DFT results

[HISS] an O vacancy near the interface of Si4O5N2 on Si(001), 0.3 Å into the amorphous Si4O5N2 from interface 1, total charge +1, reaction: Si-H-Si → Si-Si + H on a nearby anion (remark: one path at one site in one model; an end point may not be fully relaxed; more than one step, with one saddle converged; the products have a lower arrangement; not checked against measurements): reverse barrier = 0.63 eV
[r²SCAN+rVV10] otherwise clean Si(001)-2×1, strained by +3.0% in its plane, reaction BH2* → BH* + H* (decomposition of an adsorbed fragment; the group's H moves to a surface Si atom that is three or more bonds from its site, and its B atom bonds to a surface Si atom that is two bonds from its site) at the two atoms of one dimer (Si-BH2 and Si-H), 2.51 nm² cell (remark: this method missed its lab check on barriers; a bare dimer is flat rather than buckled in some state; a spin crossing wasn't calculated; its electronic state is in doubt; on this stretched face a flat dimer may be lower; the surface rearranged as it relaxed): reverse barrier = 2.62 eV